Q: What does HSE06 on r2SCAN geometries give for an O atom (bonded to 3 In and 1 Zn; 2.72 Å from the defect) at an O vacancy holding two H (charge +2; as one H on metal and a hydroxyl; the missing O was bonded to 3 In and 1 Ga; nearest metals In at 2.1 Å, In at 2.2 Å, Ga at 2.3 Å, In at 2.4 Å and Ga at 3.4 Å) in glassy InGaZnO₄ (remark: such values missed their lab check; a learned potential made the glass)?
A: The ¹⁷O quadrupolar coupling constant C_Q is 4.73 MHz.